Calculated properties

CO on the Al/Ni-terminated (110) surface of NiAl at an initial Al(CH3) coverage of 4.3 nm⁻², 0.94 nm² cell by rev-vdW-DF2 → nearest-neighbour C_ads–Ni_surf distance 1.76 Å, internal C-O bond length of the adsorbate 1.16 Å